Simulation summary

Q: What does WC give for Zr₂N in #136 (on the lattice of Ti2N)?
A: The density of states N(E) averaged over approximately E_F ± 0.2 eV is 0.513 states/eV per atom.